Calculated properties

* Zr2TiSnO8 (No. 21): LDA (remark: doubtful: it includes the strain energy of another functional's geometry) ΔE_mix vs. I-4m2 ZrTiO4 and I-4m2 ZrSnO4 1.094 meV/atom